At the r²SCAN+U level, Sr4Fe3O10 in P-1 shows a Fe 3d electron count per atom (filled states) of 5.7, a band center ε_3d − E_VBM of occupied Fe states of -5.77 eV, an O 2p electron count per atom (filled states) of 5.1 and a band center ε_2p − E_VBM of occupied O states of -2.52 eV.
At the r²SCAN+rVV10 level, Cs₃NbOS₃ in R3m, rhombohedral shows a S 3p electron count per atom (filled states) of 4.9 and a band center ε_3p − E_VBM of occupied S states of -1.02 eV.
At the r2SCAN level, RhPdCuAl in F-43m shows an Al 3p electron count per atom (filled states) of 2.1 and a DOS-weighted average of E − E_F over occupied Al 3p states of -3.87 eV.
At the r2SCAN level, hexagonal MnCoSi shows a Mn 3d electron count per atom (filled states) of 5.7, a DOS-weighted average of E − E_F over occupied Mn 3d states of -3.09 eV, a Co 3d electron count per atom (filled states) of 8.0, a DOS-weighted average of E − E_F over occupied Co 3d states of -2.11 eV, a Si 3p electron count per atom (filled states) of 3.2 and a DOS-weighted average of E − E_F over occupied Si 3p states of -4.59 eV.